Simulation summary

formula	space group	theory	plasma frequency ωp [eV]	RMS Fermi velocity [×10⁵ m/s]	ρ0 × λ [×10⁻¹⁶ Ω m²]
TaWMn4	#216	r²SCAN	1.88	1.41	22.0